| Compound | Space group | System | Functional | Remark | Result |
|---|---|---|---|---|---|
| Ca3YZr2N6 | C2/m | (010) surface, 10.0 Å film | HSE06 hybrid DFT | - | density of states within about 0.2 eV of the Fermi level 0.367 states/eV per atom |
| orthorhombic SnPd7P2(110) surface | Fmmm, no. 69 | film 5.9 angstroms in thickness | r2SCAN meta-GGA | - | density of states within about 0.2 eV of the Fermi level 0.444 states/eV per atom |
| hexagonal IrZrP(10-10) surface | P-62m, no. 189 | film 5.5 angstroms in thickness | HSE06 hybrid DFT | - | density of states within about 0.2 eV of the Fermi level 0.533 states/eV per atom |
| orthorhombic Ga4Sc2La | Immm, no. 71 | - | DFT (PBEsol) | - | density of states within about 0.2 eV of the Fermi level 0.664 states/eV per atom; shear modulus (Hill average) 47.78 GPa; Young's modulus (Hill average) 118.9 GPa; Poisson's ratio (Hill average) 0.244; longitudinal speed of sound in a polycrystal 4.971 km/s; transverse speed of sound in a polycrystal 2.892 km/s |
| tetragonal Y4SiAs2Se | I-4m2, no. 119 | - | SOGGA | - | density of states within about 0.2 eV of the Fermi level 0.170 states/eV per atom |
| orthorhombic Al2PtBa(001) surface | Cmcm, no. 63 | film 11.0 angstroms in thickness | HSE06 hybrid DFT | - | density of states within about 0.2 eV of the Fermi level 0.447 states/eV per atom |
| Pt3Cu2 | P-3m1 | - | r2SCAN meta-GGA | - | density of states within about 0.2 eV of the Fermi level 0.730 states/eV per atom |
| orthorhombic Ag2GeTe3 | Imm2, no. 44 | - | DFT-LDA | - | density of states within about 0.2 eV of the Fermi level 0.213 states/eV per atom |
| tetragonal CuPdV3(110) surface | I4mm, no. 107 | film 4.2 angstroms in thickness | HSE06 hybrid DFT | - | density of states within about 0.2 eV of the Fermi level 0.721 states/eV per atom |
| tetragonal AlIr2HfSr(100) surface | I-4m2, no. 119 | film 8.5 angstroms in thickness | DFT (PBEsol) | - | density of states within about 0.2 eV of the Fermi level 0.528 states/eV per atom |
| hexagonal AuMn4C2As(11-20) surface | P-6m2, no. 187 | film 7.4 angstroms in thickness | DFT (PBEsol) | - | density of states within about 0.2 eV of the Fermi level 0.591 states/eV per atom; spin polarisation near the Fermi level -28.82 %; largest spin moment on one atom 2.609 μB |
| monoclinic Ru2Zr3Si4(010) surface | C2/m, no. 12 | film 4.0 angstroms in thickness | HSE06 hybrid DFT | - | density of states within about 0.2 eV of the Fermi level 0.516 states/eV per atom |
| NiIrSrSb2 | - | (100)-oriented film, ca. 11 Å thick, in the ordered crystal's own setting, outermost Ir sites occupied by Rh | r2SCAN meta-GGA | - | density of states within about 0.2 eV of the Fermi level 0.621 states/eV per atom |
| V2CS2 | P-3m1 | - | HSE06+D3(BJ) | - | density of states within about 0.2 eV of the Fermi level 0.244 states/eV per atom |
| monoclinic V2Sn2PtSe10 | Cm, no. 8 | ultrathin sheet, 1 monolayer | r2SCAN+rVV10 | not the ground state | density of states within about 0.2 eV of the Fermi level 0.327 states/eV per atom; spin polarisation near the Fermi level 51.20 %; largest spin moment on one atom 1.621 μB |
| TiNiSi-type SnPdLa(001) surface | - | film 4.0 angstroms in thickness | r2SCAN+SOC | - | density of states within about 0.2 eV of the Fermi level 0.740 states/eV per atom |
| monoclinic Sn3Ni3Au(010) surface | Cm, no. 8 | film 4.0 angstroms in thickness | HSE06 hybrid DFT | - | density of states within about 0.2 eV of the Fermi level 0.577 states/eV per atom |
| α-Bi2Rh(001) surface | - | film 9.3 angstroms in thickness | r2SCAN meta-GGA | - | density of states within about 0.2 eV of the Fermi level 0.607 states/eV per atom |
| monoclinic Al6CuNi2Rh3(001) surface | C2/m, no. 12 | film 18.7 angstroms in thickness | HLE17 | - | density of states within about 0.2 eV of the Fermi level 0.411 states/eV per atom |
| CoPt2Cu | P4/mmm | (110) surface, 5.7 Å film | DFT (PBEsol) | - | density of states within about 0.2 eV of the Fermi level 1.155 states/eV per atom; spin polarisation near the Fermi level -47.12 %; largest spin moment on one atom 2.073 μB |
| tetragonal Cr2V(001) surface | I4/mmm, no. 139 | film 12.9 angstroms in thickness | DFT-LDA | - | density of states within about 0.2 eV of the Fermi level 0.712 states/eV per atom; spin polarisation near the Fermi level 2.25 %; largest spin moment on one atom 1.889 μB |
| hexagonal ordered Zr0.5Ti0.5As(11-20) surface | P63mc, no. 186 | film 9.2 angstroms in thickness | GAM | - | density of states within about 0.2 eV of the Fermi level 0.683 states/eV per atom |
| tetragonal NbTiCN(110) surface | I41md, no. 109 | film 6.1 angstroms in thickness | DFT (PBEsol) | - | density of states within about 0.2 eV of the Fermi level 0.448 states/eV per atom |
| V3Mo | Cmcm | - | DFT (PBEsol) | - | density of states within about 0.2 eV of the Fermi level 1.307 states/eV per atom; shear modulus (Hill average) 46.71 GPa; Young's modulus (Hill average) 130.8 GPa; Poisson's ratio (Hill average) 0.400; longitudinal speed of sound in a polycrystal 6.046 km/s; transverse speed of sound in a polycrystal 2.470 km/s |